{"compound": "IrMg₄PtSi₂ (112̄0)", "space_group": "P6̄m2, hexagonal", "system": "8.4 Å slab", "method": "rMS-RPBEl", "remark": "doubtful: it includes the strain energy of another functional's geometry", "surface energy per unit area [J m-2]": 1.23}
{"compound": "Ag₂AuSn (100)", "space_group": "I4̄m2, tetragonal", "system": "4.3 Å slab", "method": "HISS", "remark": "doubtful: it includes the strain energy of another functional's geometry", "surface energy per unit area [J m-2]": 0.71}
{"compound": "Nb₂Ru (001)", "space_group": "I4/mmm, tetragonal", "system": "14.4 Å slab", "method": "r²SCAN", "surface energy per unit area [J m-2]": 3.32}
{"compound": "CaPZn (110)", "space_group": "C2/m, monoclinic", "system": "11.2 Å slab", "method": "PBEsol", "surface energy per unit area [J m-2]": 1.14}
{"compound": "Rb2HgGeSe4", "space_group": "I-4", "system": "(100) surface, 3.9 Å film", "method": "LDA", "remark": "doubtful: it includes the strain energy of another functional's geometry", "surface energy per unit area [J m-2]": 0.29}
{"compound": "Au₃Cu (100)", "space_group": "I4/mmm, tetragonal", "system": "7.9 Å slab", "method": "PBEsol", "surface energy per unit area [J m-2]": 1.33}
{"compound": "V2TiMoO8", "space_group": "Cmm2", "system": "(100) surface, 9.7 Å film", "method": "PET-OMat-S (machine-learned potential)", "surface energy per unit area [J m-2]": 0.78}
{"compound": "MgAg3In3", "space_group": "R-3", "system": "(0001) surface, 11.1 Å film", "method": "HSE06", "remark": "doubtful: it includes the strain energy of another functional's geometry", "surface energy per unit area [J m-2]": 0.90}